DFT results

| Crystal | Space group | System | Theory | Remark | Result |
|---|---|---|---|---|---|
| Hg3PbTeSe3 | Cm, monoclinic | - | PET-OMat-S+D3(BJ) (machine-learned potential) | - | ΔEf -0.2 eV atom⁻¹ |
| Zr4LiC2Bi | P-6m2, hexagonal | - | DFT-r2SCAN | - | volume per atom 19 A^3/atom |
| Au6PdTi | C2/m, monoclinic | - | PET-OMAD-S (machine-learned potential) | - | ΔEf -0.2 eV atom⁻¹ |
| TaCo | R-3m | - | DFT-PBEsol | - | net magnetization 0.4 Bohr magnetons per atom |
| Ga2Ni3Co3Nb4 | Pm, monoclinic | - | DFT-HSE06 | - | volume per atom 13 A^3/atom |
| cubic perovskite lanthanum titanium trioxide | - | - | DFT-PBEsol | - | lowest optical-branch frequency at the BZ center (negative for an imaginary mode) 73.74 cm-1 |
| Ba2Bi2O7 | C2/m | - | DFT-r2SCAN | - | ΔEf -1.7 eV atom⁻¹ |
| UCaSi4 | Pmma, orthorhombic | - | DFT-PBEsol | not the ground state | cell length a 3.919 Å; b-axis length 3.979 Å; unit-cell edge length c 14.04 Å; ρ 5.924 g/cm3; average nearest-neighbor distance ⟨dNN⟩ 2.539 Å |
| RuCoAs | F-43m, cubic | - | DFT-PBEsol | - | ΔEf 0.0 eV atom⁻¹ |
| vanadium diselenide | P63mc, hexagonal | - | rev-vdW-DF2 | - | ΔEf -0.7 eV atom⁻¹ |
| Al2GaIn3As6 | C222, orthorhombic | - | GW (G0W0@HSE06) | - | computed bandgap 1.4 eV |
| Ga2In4Se5S | P3m1, trigonal | pressurized to 6 GPa | HSE06+D3 | - | volume per atom 24 A^3/atom |